HISS run on TaNbS4 (I41md) (remark: doubtful: the cells may differ in a second way, such as a distortion that only some of them made, so their differences needn't come from the stated change) finished: volume = 20 Å³ per atom
EV93 run on ScNi2Sb (P63/mmc), (10-10) surface, 10.9 Å film finished: work function = 3.0 eV
HSE03 run on Zr3Ti2N5 (C2/m) finished: density of states within about 0.4 eV of the Fermi level = 0.320 states/eV per atom
HSE06 run on Sr4Ca3, (110)-cut slab, roughly 10 Å in thickness, corresponding to a {110} face of the cubic parent finished: density of states within about 0.2 eV of the Fermi level = 1.196 states/eV per atom
r2SCAN+rVV10 run on stannite Cu2FeSnS4 (remark: not the ground state) finished: largest spin moment on one atom = 3.316 μB
PET-OMat-S (machine-learned potential) run on ZrTiSi4 (P-1) finished: energy of formation = -0.6 eV per atom
HSE06 run on PdCoSb4 (P21/c) finished: energy of formation = -0.2 eV per atom
PBEsol run on SrIrCoSi2 (I-4m2) finished: density of states within about 0.4 eV of the Fermi level = 0.414 states/eV per atom
r²SCAN run on Au2CuPbTe4 (Fmm2) finished: lattice constant c = 12.54 Å, density = 7.834 g/cm³, mean distance to the nearest neighbour = 2.642 Å, mean distance from Pb to its 4 nearest neighbours = 2.958 Å
WC run on CoPtF6 (R-3), Cr_Co, 1/4 substitution finished: net spin moment of the cell = 11 μB, largest spin moment on one atom = 2.654 μB
PBEsol run on GaCl3, two-dimensional crystal finished: mean in-plane Young's modulus of the sheet = 30.28 N/m
LDA run on Mo2S3Te (Pmc21), two-dimensional crystal, 3L (remark: doubtful) finished: ionization potential = 6.1 eV
LDA run on C11b MoGe2, La_Mo, 1/9 substitution finished: density of states within about 0.4 eV of the Fermi level = 0.352 states/eV per atom
r²SCAN run on BaYAgSSe2 (Cmcm) finished: lattice constant a = 4.241 Å, lattice constant b = 14.06 Å, lattice constant c = 10.49 Å
MS-PBEl run on Ag2GeO3 (Cmc21), (100) surface plane, 14.5 Å thin film (remark: doubtful: it includes the strain energy of another functional's geometry) finished: surface energy = 0.1 J/m²
PET-OMat-S (machine-learned potential) run on Cd2HgZnS4 (Pm) finished: energy of formation = -0.5 eV per atom